{"formula": "IrMo₂Si₄Zr", "sg": "No. 6", "xc": "PET-OMat-S (machine-learned potential)", "atomic volume [Å3/atom]": 15.0}
{"formula": "MnTe", "sg": "P63/mmc", "case": "+0.5% biaxial strain in the (11-20) plane", "xc": "DFT-LDA", "D(E) averaged from about 0.2 eV below to about 0.2 eV above EF [states/eV per atom]": 0.533, "Fermi-surface average of vF [10⁵ m/s]": 2.774, "maximum site-projected spin moment [μ_B]": 3.510, "observed": "unstrained MnTe (NiAs type, P63/mmc): ordered moment = 5 μB (for Mn)"}
{"formula": "CuPt-ordered AsIn₂P", "sg": "No. 160", "case": "+1.5% biaxial strain in the (10-10) plane", "xc": "r2SCAN meta-GGA", "atomic volume [Å3/atom]": 27.6}
{"formula": "MoV3O8", "sg": "Cm", "case": "at 6 GPa", "xc": "r2SCAN meta-GGA", "atomic volume [Å3/atom]": 11.1}